{"compound": "monoclinic InAl₇N₅AsP₂", "space_group": "Pm, No. 6", "system": "+1% uniaxial strain parallel to [010]", "method": "GW (G₀W₀@HSE06)", "calculated Eg [eV]": 1.08}
{"compound": "KBiHf2O6", "space_group": "P4mm", "method": "HSE06", "mean atomic volume [Å3/atom]": 14.3}
{"compound": "monoclinic Be₂HgZnS₄", "space_group": "Cm, No. 8", "method": "PBEsol", "CBM effective mass [m0]": 0.21}
{"compound": "rhombohedral TlIO₃", "space_group": "R3m, No. 160", "method": "LDA", "calculated Eg [eV]": 2.66}
{"compound": "tetragonal Ta₄Al", "space_group": "I4/m, No. 87", "method": "optB88-vdW", "heat of formation [eV per atom]": -0.03, "observed": "Ta4Al (phase not stated): formation enthalpy = -43.5 kJ/mol (298 K, Knudsen effusion mass spectrometry)"}
{"compound": "monoclinic CaYIr₂Al", "space_group": "C2, No. 5", "method": "HSE06", "mean atomic volume [Å3/atom]": 20.1}
{"compound": "tetragonal KSe₈", "space_group": "I4̄m2, No. 119", "method": "PBEsol", "crystallographic density Dx [g/cm^3]": 3.680, "mean nearest-neighbor separation [Å]": 2.404, "a-axis lattice constant [Å]": 7.675, "cell length c [Å]": 10.28, "mean radius of the first coordination shell around the selenium site [Å]": 2.272}
{"compound": "CsAlH2", "space_group": "Cmcm", "method": "PET-OMat-S (machine-learned potential)", "mean atomic volume [Å3/atom]": 24.3}